DFT results

PW91 gives a (001) film of HfNi (about 10 Å thick) a calculated bandgap of 0.00 eV.
DFT (PBE) predicts that a neutral N vacancy (next to 3 Al and 3 Ga) in Sc2GaAlN4 (R3m) (32-atom cell, from the pure elements) has an energy of formation of 2.20 eV.
DFT-LDA predicts that C49-titanium disilicide (001) (film 7.1 angstroms in thickness) has a DOS within ~0.2 eV of E_F of 0.458 states/eV per atom.
DFT (PBE) gives B_C (site 1 of 2) in TaC (tantalum carbide) (P6_3mc, No. 186) (1 in every 16 substituted) a DOS within ~0.4 eV of E_F of 0.368 states/eV per atom.
DFT (PBEsol) gives V_Ga (q = 0) in Al2GaAs3 (Cc, No. 9) (36 atoms per supercell) a calculated widest band gap in the vicinity of the Fermi level of 1.193 eV and a calculated occupied-unoccupied gap of 0.000 eV.
DFT (PBEsol) gives Ti2CoAuGe2 (Pmn2_1, No. 31) a lattice parameter along the a axis of 3.790 Å, a unit-cell parameter b of 6.305 Å and a unit-cell parameter c of 7.407 Å.
MACE-MPA-0 (machine-learned potential) predicts that H_i (q = 0) in ZrSnS4 (Imma, No. 74) (24-atom supercell, referenced to the pure elements) has an energy of formation of -0.29 eV.
DFT (r2SCAN) predicts that ordered InP0.6Sb0.4 (11-20) (R3m, No. 160) (film 6.5 angstroms in thickness) has an electron affinity χ of 4.42 eV.
hybrid DFT (HSE06) predicts that ordered Sn0.125Si0.875C (F-43m, No. 216) has a calculated bandgap of 2.19 eV.
HSE06@PBE gives NbN (niobium nitride) (I4_1md, No. 109) a calculated E_g^dir of 1.223 eV.
DFT (PBE) gives the (0001) surface of GdH3O3 (P63/m) (7.2 Å film) a slab thickness between the outermost nuclei of 6.971 Å and a minimum distance between any two atoms of 0.970 Å.
DFT (r2SCAN) predicts that Cs3Rb2Ca2As3 (Imm2) has an electron effective mass m* of 0.24 m0.
AM05 predicts that rutile vanadium dioxide (P4_2/mnm, No. 136) has a DOS within ~0.2 eV of E_F of 0.528 states/eV per atom, an electron spin polarization in an energy window around E_F of 76.00 % and a maximum local spin moment of 0.991 μ_B.
DFT (PBE) gives orthorhombic palladium monosilicide (001) (film 6.2 angstroms in thickness) an electron work function of 4.55 eV.
DFT-LDA gives a (11-20)-oriented surface of YCoO3 (yttrium cobaltite) (R-3c, No. 167) (film 5.3 angstroms in thickness) an average nearest-neighbor distance of 1.913 Å, a slab thickness between the outermost nuclei of 4.571 Å and a minimum distance between any two atoms of 1.818 Å.
PBE+SOC gives a (0001)-oriented surface of Lu (lutetium) (P6_3/mmc, No. 194) (film 8.2 angstroms in thickness) a calculated bandgap of 0.00 eV. In experiments on bulk Lu (P63/mmc), the band gap is 0 eV (a metal, no gap).
DFT (PBE) predicts that akimotoite (MgSiO3) (R-3) has a calculated bandgap of 6.44 eV. When MgSiO3 (enstatite, Pbca) is measured, the band gap is 8.8 eV (300 K, normal-incidence specular reflectance).
DFT (PBEsol) gives a nanosheet of ordered W0.5Mo0.5Se2 an electron affinity χ of 3.70 eV.
DFT (PBEsol) gives the (11-20) surface of CdPbSeTe (P3m1) (6.9 Å film) a calculated E_g^dir of 1.743 eV.
DFT (PBEsol) gives YSc3In2N6 (C2/m, No. 12) an E_f of -1.23 eV/atom.
HSE03 predicts that Ba2SrHfTi2O9 (P3m1, No. 156) has a calculated widest band gap in the vicinity of the Fermi level of 3.401 eV and a calculated occupied-unoccupied gap of 3.401 eV.
r2SCAN+D3(BJ) predicts that a nanosheet of BiSbS2I2 (Pmn2_1, No. 31) (thickness of 2 layers) has an ionization potential of 5.90 eV.
AM05 gives MoGeO4 (010) (Cmmm, No. 65) (film 6.7 angstroms in thickness) (remark: not the ground state; doubtful: the run may have ended in a false, metastable or unconverged electronic or spin state) a net magnetic moment μ of 0.00 μ_B/atom.
MACE-MPA-0 (machine-learned potential) predicts that Cs3SnPb2Br9 (P-3m1, No. 164) has an E_f of -1.43 eV/atom.
GLLB-SC predicts that ordered In0.5Ga0.5P0.5As0.5 (11-20) (P3m1, No. 156) (film 6.2 angstroms in thickness) has a calculated E_g^dir of 2.400 eV.
DFT-LDA gives β-potassium bismuth sulfide (11-20) (film 6.1 angstroms in thickness) an ionization potential of 4.49 eV.
DFT (PBEsol) predicts that NiCu (100) (C2/m, No. 12) (film 12.1 angstroms in thickness) has an electron work function of 5.16 eV.
DFT (PBE) predicts that V_Ga (q = 0) (site 1 of 4) in ordered Ga0.8Al0.2As (Cm, No. 8) (30 atoms per supercell) has an average displacement of first-nearest-neighbor atoms away from the defect site of -0.226 Å and a maximum displacement of a host atom from its unrelaxed position of 0.274 Å.
r2SCAN+SOC predicts that ScTaRu2 (110) (Fm-3m, No. 225) (film 6.7 angstroms in thickness) (remark: doubtful: it includes the strain energy of another functional's geometry) has a γ_surf of 2.58 J/m^2.
DFT (PBEsol) gives P_Si (next to 4 Si) in ordered Ge0.25Si0.75 (P-4m2, No. 115) (1 in every 24 substituted) a lattice parameter along the a axis of 3.867 Å, a unit-cell parameter c of 5.473 Å, an avg. dopant–NN distance (4 neighbors) of 2.337 Å and a change in average atomic volume of -0.843 %.
DFT (PBEsol) gives TiVSi4 (010) (Amm2, No. 38) (film 8.7 angstroms in thickness) an electron work function of 4.49 eV.
DFT (PBEsol) gives CuPt-ordered In0.5Ga0.5P (11-20) (R3m, No. 160) (film 6.1 angstroms in thickness) an electron affinity χ of 4.79 eV.